Simulation summary

Crystal & System & Functional & Remark & Absolute IR intensity A per cell (E-field perpendicular to the surface) [km/mol] \\
\hline
clean Si(001)-2×1 & band of the P-H stretch of PH2 bonded to Si (2 modes per cell) at the reacting site after the step PH3(g) → PH2* + H* (at the two atoms of one dimer (bare Si and bare C)), 2.4 nm² cell & DFT-PBEsol & not checked against measurements; the product may have lower forms & 4.7 \\